Within BEEF-vdW, Ca4Cu3AgCo2O4S4 (C222) (remark: doubtful) is found to have a total magnetic moment per atom of 0.18 μB per atom.